ordered ScTa0.5Nb0.5Se4 (#5)
functional: r2SCAN
Sc-site bond length averaged over the 8 nearest neighbours: 2.859 Å

ScYTa2O8 (#3)
functional: r2SCAN
Sc-site bond length averaged over the 8 nearest neighbours: 2.383 Å